Computed values

Cd$_3$In (Pm$\bar{3}$m) | TASK (remark: not checked against measurements; the lattice has imaginary phonons at 295 K in one or more functionals) | total Fermi surface area, summed over both spins: 35.6 Å⁻² | ⟨v$_F$⟩: 17.0 ×10⁵ m/s | density of states at the Fermi level: 0.304 states/(eV atom)
hcp zinc (P6$_3$/mmc) | LAK (remark: not checked against measurements) | total Fermi surface area, summed over both spins: 31.2 Å⁻² | ⟨v$_F$⟩: 16.2 ×10⁵ m/s | density of states at the Fermi level: 0.183 states/(eV atom)
BiPd (P6$_3$/mmc) | HSE06 (remark: not checked against measurements) | total Fermi surface area, summed over both spins: 29.4 Å⁻² | ⟨v$_F$⟩: 12.1 ×10⁵ m/s | density of states at the Fermi level: 0.353 states/(eV atom)
Pd5AgP (P4/mmm) | HSE06 (remark: not checked against measurements) | total Fermi surface area, summed over both spins: 22.6 Å⁻² | ⟨v$_F$⟩: 7.96 ×10⁵ m/s | density of states at the Fermi level: 0.292 states/(eV atom)
Rh$_3$Ti (Pm$\bar{3}$m) | TASK (remark: not checked against measurements) | total Fermi surface area, summed over both spins: 44.1 Å⁻² | ⟨v$_F$⟩: 5.76 ×10⁵ m/s | density of states at the Fermi level: 0.829 states/(eV atom)
CaNi2Si2 (I4/mmm) | TASK (remark: not checked against measurements) | total Fermi surface area, summed over both spins: 32.2 Å⁻² | ⟨v$_F$⟩: 6.23 ×10⁵ m/s | density of states at the Fermi level: 0.506 states/(eV atom)
SrAu5 (P6/mmm) | HSE06 (remark: not checked against measurements) | total Fermi surface area, summed over both spins: 23.4 Å⁻² | ⟨v$_F$⟩: 11.5 ×10⁵ m/s | density of states at the Fermi level: 0.289 states/(eV atom)
CaPt2Ge2 (P4/nmm) | LAK (remark: not checked against measurements; the lattice has imaginary phonons at 295 K in one or more functionals) | total Fermi surface area, summed over both spins: 21.9 Å⁻² | ⟨v$_F$⟩: 6.77 ×10⁵ m/s | density of states at the Fermi level: 0.387 states/(eV atom)